Computed values

[PET-MAD-S 1.6 (machine-learned potential)] Cd3 Mg1 S3 Se1 (space group Pm, No. 6): compression modulus = 57 GPa
[LDA] Sn2S3Se (space group P3m1), at 1.5 GPa (remark: doubtful): DOS within ~0.2 eV of EF = 0.284 states/eV per atom
[PBEsol] C3 Ge2 Si5 (space group R3m, No. 160), +0.5% biaxial strain in the (0001) plane: unit cell dimension a = 3.258 angstrom, cell length c = 44.33 angstrom, ρ = 3.933 g/cm3, mean nearest-neighbor separation = 1.991 angstrom, min. Ge–1NN distance = 2.298 angstrom, maximum first-shell bond length around germanium = 2.400 angstrom
[MACE-MPA-0 (machine-learned potential)] Rb2PtH4 (space group I4/mmm), on the lattice of K2PtH4: Voigt–Reuss–Hill shear modulus = 8.02 GPa, isotropic Young's modulus in the Voigt–Reuss–Hill (VRH) scheme = 21.94 GPa, C11 = 34.99 GPa, C12 = 22.57 GPa, C13 = 22.86 GPa, C33 = 41.70 GPa
[LDA] gallium tantalum germanide GaTaGe2 (space group P6_3mc, No. 186) (remark: doubtful): DOS within ~0.2 eV of EF = 0.301 states/eV per atom
[PBE] zirconium titanium indium nitride ZrTiInN (space group P-6m2, No. 187), -0.75% biaxial strain in the (0001) plane: lattice strain perpendicular to the (0001) planes = 0.575 %
[PBE+D3(BJ)] 1T-HfSe2, -1.5% biaxial strain in the (0001) plane: frequency of the lowest Γ-point optical mode (negative values denote imaginary frequencies) = 95.61 1/cm
[r2SCAN] lanthanum aluminum niobium oxide LaAlNb2O8 (space group Cm, No. 8): La-site bond length averaged over the 6 nearest neighbours = 2.367 angstrom
[PBE] C4 Ge1 Pb2 Si3 (space group P3m1, No. 156) (remark: doubtful: it includes the strain energy of another functional's geometry): enthalpy of formation = 0.35 eV/atom
[PBEsol] ordered Ge2.5Si0.5N4 (space group F-43m, No. 216): hole conductivity effective mass (directional harmonic mean) = 0.688 m_e
[PBE] titanium tantalum oxide TiTaO4 (space group Cmmm, No. 65), -3% uniaxial strain along [010]: DOS within ~0.2 eV of EF = 0.535 states/eV per atom, spin polarisation of the electronic states near the Fermi level = 59.58 %, largest local magnetic moment (spin contribution) = 0.519 μ_B, elastic strain energy = 11.34 meV/atom, uniaxial stress (+ tensile, − compressive) = -10.47 GPa
[r2SCAN] Al2PI (space group P-6m2): DOS within ~0.2 eV of EF = 0.356 states/eV per atom
[PBE] Y10Ge3Si3 (space group P-62m), -2.25% uniaxial strain along [0001], other dimensions held: mean nearest-neighbor separation = 2.945 angstrom, min. Ge–1NN distance = 2.915 angstrom, maximum first-shell bond length around germanium = 3.617 angstrom
[SevenNet-0 (machine-learned potential)] platinum silicide PtSi (space group P2_13, No. 198), on the lattice of CoSi (remark: without LO-TO splitting): maximum zone-center phonon frequency (no LO-TO splitting) = 437 1/cm
[MACE-MPA-0 (machine-learned potential)] indium sulfide InS (space group Pnma, No. 62): energy relative to the Pnnm phase = 53.71 meV/atom
[PBE+D3(BJ)] WHfS3Te (space group P-6m2): DOS within ~0.4 eV of EF = 0.305 states/eV per atom
[LDA] lanthanum yttrium titanium oxide La3YTi4O12 (space group Im-3m, No. 229): DOS within ~0.4 eV of EF = 0.397 states/eV per atom
[PBE+D3(BJ)] hafnium tin platinum selenide HfSnPtSe6 (space group P3m1, No. 156), -1% uniaxial strain along [1-100]: unit cell dimension a = 3.740 angstrom, cell length c = 17.17 angstrom, ρ = 7.666 g/cm3, mean nearest-neighbor separation = 2.629 angstrom, min. Se–1NN distance = 2.516 angstrom, maximum first-shell bond length around selenium = 2.714 angstrom
[optB88-vdW] Hf1 O8 Si1 Zr2 (space group I-42m, No. 121): effective mass of electrons = 1.45 m_e
[Tersoff (force field)] C3 Si2 (space group I-4m2, No. 119), -1.2% uniaxial strain along [001]: volume per atom = 9.3 Å3/atom
[PET-OMat-S+D3(BJ) (machine-learned potential)] Cu4SiCS6 (space group C2): volume per atom = 17.3 Å3/atom
[GW (G0W0 from PBE)] gallium arsenide GaAs: computed Eg^dir = 0.611 eV; vs measured: band gap = 1.43 eV (sphalerite, at Γ)
[PBE] MgSiO3 (space group R3c): unit cell dimension a = 4.877 angstrom, cell length c = 12.57 angstrom, ρ = 3.863 g/cm3, mean nearest-neighbor separation = 1.820 angstrom, min. O–1NN distance = 1.771 angstrom, maximum first-shell bond length around oxygen = 2.138 angstrom; vs measured: MgSiO3 (enstatite (orthorhombic), Pbca): density = 3.18 g/cm³ (synthetic)
[LDA] MgZnSi2O6 (space group Cm), +0.5% biaxial strain in the (100) plane: elastic strain energy = 0.533 meV/atom, average in-plane stress (tensile positive) = 1.736 GPa
[PBEsol] tantalum carbide TaC (space group P3m1, No. 156), at 2 GPa: relative change in volume ΔV/V0 = -0.837 %
[PBEsol] B1 In1 N1 P1 (space group P3m1, No. 156), -1.6% biaxial strain in the (0001) plane: elastic strain energy = 7.150 meV/atom, average in-plane stress (tensile positive) = -5.233 GPa
[PBEsol] Bi1 Se1 Te1 Tl1 (space group R3m, No. 160): unit cell dimension a = 4.368 angstrom, cell length c = 22.68 angstrom, ρ = 8.240 g/cm3, mean nearest-neighbor separation = 3.057 angstrom, min. Se–1NN distance = 2.994 angstrom, maximum first-shell bond length around selenium = 3.140 angstrom
[PET-OMat-S (machine-learned potential)] intermetallic Ti2TaNbCo8 (space group P3m1, No. 156) (remark: without LO-TO splitting): maximum zone-center phonon frequency (no LO-TO splitting) = 361 1/cm
[PET-OMAD-S (machine-learned potential)] scandium yttrium aluminum nitride Sc2Y2AlN5 (space group R3m, No. 160): volume per atom = 11.8 Å3/atom
[PBEsol] copper manganese oxide CuMn4O8 (space group R-3m, No. 166): net spin moment = 0.85 μB/atom
[r2SCAN] antifluorite Li2Te (remark: without LO-TO splitting): maximum zone-center phonon frequency (no LO-TO splitting) = 302 1/cm
[PET-OMat-S+D3(BJ) (machine-learned potential)] Cd4Se3Te (space group P3m1), +3% uniaxial strain along [0001] (remark: without LO-TO splitting): maximum zone-center phonon frequency (no LO-TO splitting) = 190 1/cm